- amorphous Ga2O3, S on O's site, mean over sites, Fermi level at the valence band's top, against orthorhombic S8 and O2 molecules: DFT (r2SCAN) (remark: the same calculation in HSE06 failed its lab check; a learned potential made the glass) formation energy in charge state +2 1.01 eV, formation energy in charge state +1 2.56 eV, formation energy in charge state 0 3.06 eV
- amorphous Al2HfO5, S on the Al site, mean over sites, Fermi level at the valence band's top, against orthorhombic S8 and fcc Al: DFT (r2SCAN) (remark: the same calculation in HSE06 failed its lab check; a learned potential made the glass) formation energy in charge state +3 2.87 eV, formation energy in charge state +2 5.48 eV, formation energy in charge state +1 5.62 eV, formation energy in charge state 0 8.37 eV
- amorphous Zr2Al2O7, Ta on Zr's site, mean over sites, Fermi level at the valence band's top, against bcc Ta and ω-Zr: DFT (r2SCAN) (remark: the same calculation in HSE06 failed its lab check; a learned potential made the glass) formation energy in charge state +1 -0.44 eV, formation energy in charge state 0 3.10 eV, formation energy in charge state -1 7.08 eV
- amorphous HfSiO4, O self-interstitial, arithmetic mean over sites, Fermi level at EV, with respect to molecular O2: hybrid DFT (HSE06) (remark: this method failed its lab check; a learned potential made the glass) formation energy in charge state +1 -0.25 eV, formation energy in charge state 0 0.87 eV, formation energy in charge state -1 3.14 eV, formation energy in charge state -2 5.20 eV
- amorphous In2O3, Gd on In's site, mean over sites, Fermi level at the valence band's top, against hcp Gd and tetragonal In: DFT (r2SCAN) (remark: the same calculation in HSE06 failed its lab check; a learned potential made the glass) formation energy in charge state +1 -4.62 eV, formation energy in charge state 0 -4.60 eV
- amorphous HfO2, interstitial Pt, mean over sites, Fermi level at the valence band's top, against fcc Pt: DFT (r2SCAN) (remark: the same calculation in HSE06 failed its lab check; a learned potential made the glass) formation energy in charge state +4 -1.88 eV, formation energy in charge state +3 -1.30 eV, formation energy in charge state +2 -0.80 eV, formation energy in charge state +1 1.23 eV, formation energy in charge state 0 2.70 eV, formation energy in charge state -1 6.43 eV
- amorphous Hf2Si2N2O5, Zn on the Si site, site-averaged, EF at VBM, referenced to hcp Zn and elemental Si: DFT (r2SCAN) (remark: the same calculation in HSE06 failed its lab check in oxides; a learned potential made the glass) formation energy in charge state 0 6.23 eV, formation energy in charge state -1 6.81 eV, formation energy in charge state -2 7.65 eV
- amorphous TiO2, Sb on the Ti site, site-mean value, εF = 0 at VBM, reference phases: antimony (rhombohedral), titanium (ω): DFT (r2SCAN) (remark: the same calculation in HSE06 failed its lab check; a learned potential made the glass) formation energy in charge state +1 3.85 eV, formation energy in charge state 0 6.72 eV, formation energy in charge state -1 8.45 eV
- amorphous SiO2, B on Si's site, mean over sites, Fermi level at the valence band's top, against α-rhombohedral B and Si: DFT (r2SCAN) (remark: the same calculation in HSE06 failed its lab check; a learned potential made the glass) formation energy in charge state 0 4.37 eV, formation energy in charge state -1 5.94 eV
- amorphous InGaZnO4, antisite Ga on the Zn site, site-averaged, EF at the VBM, chemical potentials from α-Ga and hcp Zn: DFT (r2SCAN) (remark: the same calculation in HSE06 failed its lab check; a learned potential made the glass; only 1 of 6 sites gave a value) formation energy in charge state -1 2.00 eV
- amorphous Si4N2O5, Ti on the Si site, site average, Fermi energy at the valence-band edge, reference phases ω-Ti and pure Si: DFT (r2SCAN) (remark: the same calculation in HSE06 failed its lab check in oxides; a learned potential made the glass) formation energy in charge state +1 -0.15 eV, formation energy in charge state 0 -0.46 eV, formation energy in charge state -1 2.72 eV, formation energy in charge state -2 6.83 eV
- amorphous Ta2O5, Fe on Ta's site, mean over sites, Fermi level at the valence band's top, against bcc Fe and bcc Ta: DFT (r2SCAN) (remark: the same calculation in HSE06 failed its lab check; a learned potential made the glass) formation energy in charge state 0 7.55 eV, formation energy in charge state -1 8.36 eV, formation energy in charge state -2 9.78 eV, formation energy in charge state -3 13.05 eV, formation energy in charge state -4 16.98 eV
- amorphous Al2O3, Al-site vacancy, EF = E_VBM, μ_Al = E(fcc Al) per atom, average over sites: DFT (r2SCAN) (remark: the same calculation in HSE06 failed its lab check; a learned potential made the glass) formation energy in charge state -1 12.28 eV, formation energy in charge state -2 13.43 eV, formation energy in charge state -3 14.97 eV
- amorphous Al2SiO5, H on the O site, site average at EF = Ev, μ values from the H2 and O2 molecules: hybrid DFT (HSE06) (remark: this method failed its lab check; a learned potential made the glass; HSE06 spreads holes too much in silica; the carrier often lies away from the defect) formation energy in charge state -1 10.93 eV
- amorphous ZrO2, C interstitial defect, site average, EF − EV = 0, C reference: graphite: DFT (r2SCAN) (remark: the same calculation in HSE06 failed its lab check; a learned potential made the glass) formation energy in charge state +4 -5.48 eV, formation energy in charge state +3 -2.82 eV, formation energy in charge state +2 -1.34 eV, formation energy in charge state +1 1.58 eV, formation energy in charge state 0 4.31 eV, formation energy in charge state -1 7.23 eV
- amorphous ZnSnO3, Cl interstitial defect, arithmetic mean over sites, Fermi level at EV, with respect to molecular Cl2: hybrid DFT (HSE06) (remark: this method failed its lab check; a learned potential made the glass) formation energy in charge state +1 -0.05 eV, formation energy in charge state 0 2.00 eV, formation energy in charge state -1 3.28 eV
- amorphous Si3N4, Br on N's site, mean over sites, Fermi level at the valence band's top, against solid Br2 and N2 molecules: DFT (r2SCAN) (remark: the same calculation in HSE06 failed its lab check in oxides; a learned potential made the glass; a lower structure may be missing) formation energy in charge state +2 2.82 eV, formation energy in charge state +1 4.27 eV, formation energy in charge state 0 5.56 eV, formation energy in charge state -1 7.84 eV